First-principles data

1. GaCdBO4 (space group I-4, no. 82), element: Ga: an NMR calculation (GIPAW in r2SCAN-L, calibrated on measured shifts) mean ⁷¹Ga isotropic chemical shift δ_iso 188 ppm